Simulation summary

| Compound | Space group | System | Method | Remark | Result | experiment |
|---|---|---|---|---|---|---|
| Tl3TeO3F3 | R3 | - | r²SCAN+rVV10 | - | computed width of the largest electronic gap close to EF 3.119 eV; computed energy gap between occupied and unoccupied states 3.119 eV | - |
| Cr4PtRh11 | I4/mmm, no. 139 | - | vdW-DF-cx | - | density of states within about 0.4 eV of the Fermi energy 1.055 states/eV per atom; spin polarization near EF 32.74 %; maximum site-projected spin moment 2.039 μ_B | - |
| Mn5Co3 | Cmmm, no. 65 | neutral Co-site vacancy (V_Co) (next to 4 Co and 8 Mn), 32-atom cell, Co-rich | MACE-MPA-0 (machine-learned potential) | - | energy of formation 1.7 eV | - |
| CdHg2Zn3Te6 | Pm, no. 6 | neutral Cd-on-Hg antisite defect (Cd_Hg) (site 1 of 2), 24-atom cell | r²SCAN | - | computed width of the largest electronic gap close to EF 0.833 eV; computed energy gap between occupied and unoccupied states 0.833 eV | - |
| La3Bi2Se | - | (10-10) film, about 12 Å thick (on the ordered crystal's own axes), with Mo for the outermost Bi | GGA-PBEsol | - | computed bandgap energy 0.0 eV | - |
| MnNiCu2 | I4/mmm | - | PBEsol+DMFT | - | computed bandgap energy 0.0 eV | - |
| Hf2AlC MAX phase(10-10) surface | - | 8.4 Å film | HSE | - | computed bandgap energy 0.0 eV | - |
| SnGe2N4 | Fd-3m | neutral Ge vacancy, 28-atom cell | DFT-LDA | doubtful: the moment doesn't fit the electron count, so bands are partly filled on this k-mesh | total magnetic moment per cell 3.606 μ_B; maximum site-projected spin moment 0.527 μ_B | - |
| BeZnSnGeP4 | I-4, no. 82 | - | PET-OMAD-S (machine-learned potential) | - | G_Hill 45.71 GPa; E_Hill 114.6 GPa; elastic stiffness c11 116.7 GPa; elastic stiffness c12 56.02 GPa; elastic stiffness c13 56.97 GPa; elastic stiffness c33 125.5 GPa | - |
| SrAuAg2(11-20) surface | R3m, no. 160 | 9.3 Å film | PET-OMat-S (machine-learned potential) | - | surface energy per unit area 0.6 J/m2 | - |
| LaTaGe(100) surface | P4/nmm, no. 129 | 4.0 Å film | BEEF-vdW | doubtful: it includes the strain energy of another functional's geometry | surface energy per unit area 1.5 J/m2 | - |
| Mg3Pd4Sb | R-3m, no. 166 | neutral Sb-site vacancy (V_Sb), 32-atom cell | r²SCAN+D3(BJ)-ATM | - | density of states within about 0.4 eV of the Fermi energy 0.359 states/eV per atom | - |
| NbMoO4 | I-4m2, no. 119 | neutral Nb-site vacancy (V_Nb), 30-atom cell | PBEsol+DMFT | - | largest persistent d-electron local moment in the paramagnet 0.476 μ_B; max. d-shell μ_inst 1.654 μ_B | - |
| CdZn7Se2Te6 | Pmm2 | neutral Te vacancy (site 3 of 4), 32-atom cell | r²SCAN | - | average nearest-neighbor outward relaxation at the defect site -0.248 Å; maximum host-atom displacement 1.616 Å | - |
| ZrTi4N2 | R-3m | neutral Ti vacancy (site 1 of 2), 28-atom cell, from the pure elements | r²SCAN | - | energy of formation 3.0 eV | - |
| Sr4Te3 | R-3m | (11-20) surface, 11.5 Å film | HSE | - | computed bandgap energy 0.0 eV | - |
| Sc2Te3(010) surface | C2/m, no. 12 | 18.2 Å film | DFT-LDA | - | computed bandgap energy 0.2 eV | - |
| Hf3TiS4Se4 | Cm, no. 8 | - | r²SCAN+rVV10 | - | CBM effective mass 0.68 m_e | - |
| BeCdZn2S4 | R3m | - | HSE | - | computed width of the largest electronic gap close to EF 2.873 eV; computed energy gap between occupied and unoccupied states 2.873 eV | - |
| Ba2CaAu | R3m, no. 160 | Rb substituting for Ba (Rb_Ba) (12-fold site), 7.14% Rb | HSE | - | density of states within about 0.4 eV of the Fermi energy 0.926 states/eV per atom | - |
| W4Mn3Cr5Ge2Si2 | Fmm2, no. 42 | - | HSE | doubtful: it includes the strain energy of another functional's geometry | formation energy from the elements 0.3 eV/atom | - |
| Ca3MgPd8 | R3m | Cd substituting for Ca (next to 3 Ca, 1 Mg and 12 Pd), 1 in 12 | mBEEF | doubtful | density of states within about 0.4 eV of the Fermi energy 0.576 states/eV per atom | - |
| Pt3In(0001) surface | P63/mmc, no. 194 | 4.6 Å film | HSE | - | computed bandgap energy 0.0 eV | bulk Pt3In (Cu3Au type, Pm-3m): band gap = 0 eV (a metal, no gap) |
| Ba3Mg2 | P4/mmm | (101) surface, 8.4 Å film | r²SCAN | doubtful | density of states within about 0.2 eV of the Fermi energy 1.189 states/eV per atom | - |